Computed values

crystal & symmetry & case & method & result \\
\hline
Bi$_{2}$MoO$_{6}$ & P4$_{2}$/mnm, no. 136 & - & r2SCAN shifted to the HSE06 gap & ordinary refractive index at 589 nm 3.53; index of refraction along c at a wavelength of 589 nm 4.69 \\
CrSbF$_{4}$ & Pmn2$_{1}$, no. 31 & - & r2SCAN+U & mean Bader charge on chromium atoms 1.70 e; mean Bader charge on antimony atoms 1.36 e; mean Bader charge on fluorine atoms -0.76 e \\
GaTaO$_{4}$ & Pnc2, no. 30 & - & r²SCAN & energy above the convex hull 27 meV atom⁻¹; cohesive energy E$_{c}$ 6.35 eV atom⁻¹; mass density 8.19 g/cm³; formation energy per atom including spin-orbit coupling -2.658 eV atom⁻¹ \\
Ca2IrIn8 & P4/mmm & - & r²SCAN & density of states at the Fermi energy 0.37 per eV per atom \\
Zr$_{4}$MoC$_{5}$ & R$\bar{3}$m, no. 166 & - & r²SCAN & ω$_{p}$ 2.75 eV; √⟨v_F²⟩ 3.66 ×10⁵ m/s; product of electrical resistivity ρ and carrier mean free path λ 31.7 ×10⁻¹⁶ Ω m²; smallest principal plasma frequency 2.73 eV; maximum plasma frequency 2.75 eV; ρ$_{0λ}$ along the best axis 29.9 ×10⁻¹⁶ Ω m² \\
LaPt$_{3}$Si & P4mm, no. 99 & - & r²SCAN & volume-normalized absorption cross section of a small nanosphere in water (400–700 nm) 17 μm²/μm³; volume-normalized absorption cross section of a small nanosphere in water (700–1350 nm) 4.5 μm²/μm³ \\
YSc$_{3}$As$_{4}$ & Cmmm, no. 65 & - & r²SCAN & ρλ product along the least favorable axis 71.9 ×10⁻¹⁶ Ω m² \\
ZnAlCrS4 & Imma & - & r2SCAN shifted to the HSE06 gap & refractive index along the a axis at 589 nm 2.73; n (E ∥ b, λ = 589 nm) 2.78; index of refraction along c at a wavelength of 589 nm 2.73 \\
Ba3NiRuIrO9 & P-3m1 & 193Ir Mössbauer spectrum & r²SCAN & Ir Mössbauer isomer shift with respect to iridium metal -0.20 mm/s \\
Ba$_{2}$Pt$_{6}$SnB & R$\bar{3}$m, no. 166 & - & r²SCAN & average volume of barium atoms by Bader partitioning 23.7 Å^3; average volume of platinum atoms by Bader partitioning 21.9 Å^3; average volume of tin atoms by Bader partitioning 18.6 Å^3; average volume of boron atoms by Bader partitioning 6.1 Å^3 \\
Sr2Ge & Fm-3m & - & r²SCAN & Ge 4s electron count per atom (filled states) 1.7; mean energy of the filled germanium 4s states measured from the valence band edge -6.94 eV; Ge 4p electron count per atom (filled states) 4.5; mean energy of the filled germanium 4p states measured from the valence band edge -0.65 eV \\
SrWF$_{6}$ & R$\bar{3}$, no. 148 & - & r2SCAN+U & electron effective mass along the c axis 15 m_0 \\
Ca$_{2}$CoRu$_{3}$B$_{4}$ & P$\bar{4}$m2, no. 115 & - & r²SCAN & elastic stiffness C11 233 GPa; elastic stiffness C12 85.7 GPa; elastic stiffness C13 39.4 GPa; elastic stiffness C33 131 GPa; elastic stiffness C44 20.7 GPa; elastic stiffness C66 118 GPa \\
GaPOS$_{3}$ & P1, no. 1 & - & r²SCAN & CBM effective mass 1.00 m_0 \\
C$_{16}$H$_{13}$ClO$_{2}$ & P2$_{1}$, no. 4 & - & r2SCAN+rVV10 & energy above the convex hull 222 meV atom⁻¹; cohesive energy E$_{c}$ 5.14 eV atom⁻¹; mass density 1.46 g/cm³ \\
Ca$_{3}$Co(SeO$_{3}$)$_{4}$ & I4$_{1}$/a, no. 88 & - & r2SCAN+U & dE_g/dP -59.2 meV/GPa; calculated dE_g/d ln V 3.03 eV; calculated volume deformation potential of the minimum direct band gap 3.35 eV; logarithmic derivative of the magnetic moment with respect to volume 0.00; bulk modulus 51.3 GPa \\